compound & space group & functional & formation enthalpy [eV/atom] \\
\hline
YCuNiGe$_2$ & I$\bar{4}$m2 & r²SCAN & -0.64 \\
Cu2SiSe3 & Cmc21 & r²SCAN+D4 & -0.34 \\
CsZnScF$_6$ & P312 & r²SCAN & -3.45 \\
dititanium monoxide (Ti$_2$O) & Cmcm & PBEsol & -1.89 \\